Formula, Space group, System, Theory, Remark, Result
"(2×1)-reconstructed Si0.5Ge0.5(100) surface with every dimer atom capped by a single H, after adsorbing 19.6 × 10¹⁴ O atoms/cm²", -, 1.23 nm² cell, r2SCAN+rVV10, "a rebuilt layer, which a real surface needn't reach; one random arrangement of the alloy", "Bader charge before modification (mean), lifted surface Si bonded to 3 added O 0.91 e; mean q_Bader(Si) after modification, lifted surface Si bonded to 3 added O atoms 3.22 e"
elementary step *AlH(N(CH3)2) → *Al(N(CH3)2) + *H on the Al/Ir termination of IrAl(110), -, -, harmonic transition-state theory on RPBE//rev-vdW-DF2, -, "log10 kb (s⁻¹ per site, unit coverages) at 300 °C 11.0"
pair of neutral Sc and Lu atoms in vacuum, -, "lowest electronic state found, relative to the separate atoms", scalar-relativistic r2SCAN, not checked against measurements, interatomic potential at 2.2 Å -0.225 eV; interatomic potential at 2.4 Å -0.977 eV
the gas-phase dissociative ionization e⁻ + TaF5(NCMe) → TaF5 + MeCN⁺ + 2 e⁻, -, NCMe: acetonitrile, PBE0-D3(BJ)//ωB97X-D3(BJ), not checked against measurements, thermochemical threshold at 0 K 12.72 eV
Ti2Cu, I4/mmm, r2SCAN structure, HSE06 + Boltzmann transport with a constant mean free path, the same calculation in r2SCAN missed its lab check, effective carrier density derived from the magnitude of the averaged Hall coefficient at 295 K 1.35 ×10²² cm⁻³; carrier Hall mobility normalised to a mean free path of 1 nm at 295 K 2.55 cm² V⁻¹ s⁻¹
"reactant-side complex (HfCl4 + Si(CH3)(OSiH3)3 → Hf(CH3)Cl3 + SiCl(OSiH3)3, gas phase)", -, singlet; second reactant: a molecular model of a methyl; surface modeled: a low-k organosilicate, PW6B95-D3(BJ)//ωB97X-D3(BJ), not checked against measurements, ΔH_298 with respect to the isolated reactants -56.5 kJ mol⁻¹
amorphous indium gallium zinc oxide (In:Ga:Zn = 4:2:3 in atomic ratio) with interstitial oxygen, -, "at a site where it rests at charge 0 as a peroxide ion, with O bonded to Ga at 1.92 Å, Zn at 2.08 Å, and O bonded to Zn at 1.94 Å, Zn at 1.99 Å", HISS, "a learned potential made the glass; not checked against measurements, and a related check on crystals missed; a single hole may be bound too weakly; one site in one model", correlation energy U -0.84 eV
amorphous In-Ga-O with In:Ga = 3:1, -, "O atom (bonded to 1 In and 2 Ga; 2.84 Å from the defect) at an O vacancy holding one H (charge +1; as H on metal; the missing O was bonded to 3 In and 1 Ga; nearest metals Ga at 1.7 Å, In at 2.2 Å, In at 2.5 Å, Ga at 3.3 Å and In at 3.4 Å)", HSE06 on r2SCAN geometries, such values missed their lab check; a learned potential made the glass, ¹⁷O NMR quadrupolar coupling parameter C_Q 5.58 MHz
intermediate in the aqueous cleavage of the Si-O bond of Si(CH3)2-O in the ring Si(CH3)2O(SiH2O)2 (a cluster model of a low-k organosilicate) by HF, -, "3 further explicit waters, etchant at 1 mol/L, associative path; at this point: adduct", ωB97M-V/SMD//B3LYP-D4, -, "bond order (Wiberg) of the Si–O linkage to the departing fragment 0.41; partial charge on the central Si from IAO population analysis 1.68 e; IAO-derived partial atomic charge on the O being displaced -1.02 e; WBI(Si–F, new bond) 0.45"
Σ21 (541)[-111] symmetric tilt grain boundary in CsCl-type RuAl, -, -, r2SCAN, not checked against measurements, work of separation of the interface 3.61 J m-2
SiMe3(OMe) adsorbed on bare W(110), -, "coverage 0.88 per nm², intact", r2SCAN+rVV10, this method missed its lab check, ΔE_ads (negative means binding) -1.06 eV
reaction of adsorbed Ta(C2H5)(CH3)3Cl with adsorbed H to form adsorbed Ta(CH3)3Cl and adsorbed C2H6 on the Al-terminated (110) facet of Al3Ta, -, -, optB88-vdW//rev-vdW-DF2, "the same calculation in rev-vdW-DF2 missed its lab check; a lower minimum lies just before the saddle; only an estimate, as no saddle converged", activation barrier with respect to the separately adsorbed reactants 0.54 eV